| Formula | Case | Method | Remark | Oxygen-17 quadrupolar coupling C_Q [MHz] | EFG asymmetry parameter η |
|---|---|---|---|---|---|
| a-InGaZnO4 (low density, 4.75 g/cc) | O atom (bonded to 3 In at 2.04 to 2.13 Å) (the higher in coupling of 2 such), defect-free, quenched sample 4 | DFT-r2SCAN | such values missed their lab check; a learned potential made the glass | 5.17 | 0.56 |